DFT results

* amorphous InGaZnO4, O atom (bonded to 2 In and 1 Ga; 2.53 Å from the defect) at an O vacancy (charge +2; the missing O was bonded to 3 In and 1 Zn; nearest metals Zn at 1.7 Å, In at 2.2 Å, In at 2.3 Å, Ga at 3.1 Å and Ga at 3.3 Å): r2SCAN meta-GGA (remark: not checked against measurements; a learned potential made the glass; includes a lasting rearrangement of the glass; without the cell's charged background, about 0.2 eV higher per unit of positive charge; with the core hole its sign may differ) initial-state O 1s binding-energy shift (relative to its element's mean in the defect-free film) -0.34 eV, initial-state O 1s binding-energy shift (relative to the same atom without the defect) 0.04 eV